When BaCd<sub>3</sub>O<sub>4</sub> (Pm-3m, cubic) is calculated with r²SCAN, the N(E) within ~0.2 eV of E<sub>F</sub> is 0.107 states/eV per atom. We ran Stillinger-Weber (force field) on ordered ZnS<sub>0.5</sub>Te<sub>0.5</sub> (R3m, rhombohedral) (+0.75% strain applied along the [0001] axis) (remark: without LO-TO splitting) and found that its maximum zone-center phonon frequency (no LO-TO splitting) is 418 1/cm. We ran HSE06 on an isolated sheet of TiMoSe<sub>3</sub>Te (using the WMoSe<sub>3</sub>Te cell parameters) (remark: doubtful) and found that its E<sub>vac</sub> − E<sub>F</sub> is 5.7 eV. When SnReS<sub>3</sub>Se (P3m1, trigonal) is calculated with rev-vdW-DF2, the mean atomic volume is 21 Å³ per atom. When SrAgOF (P4/nmm, tetragonal) (at p = 2 GPa) is calculated with PBE, the ΔV/V<sub>0</sub> is -2.634 %. When CrSO<sub>4</sub> (Pnma, orthorhombic) is calculated with PBE+U, the net magnetic moment μ is 0.0 μB/atom. When CdI2-type PtO<sub>2</sub> (biaxial ε<sub>∥</sub> = +1.2%, (0001) plane) is calculated with PET-MAD-S 1.6+D3(BJ) (machine-learned potential), the ΔE vs. the undeformed cell is 4.459 meV per atom and the average in-plane normal stress (+ tensile, − compressive) is 5.231 GPa. When ordered KTa<sub>0.5</sub>Nb<sub>0.5</sub>O<sub>3</sub> (Fm-3m, cubic) (biaxial ε<sub>∥</sub> = -1.6%, (001) plane) is calculated with PET-OMat-S (machine-learned potential), the ΔE vs. the undeformed cell is 9.607 meV per atom and the average in-plane normal stress (+ tensile, − compressive) is -7.573 GPa.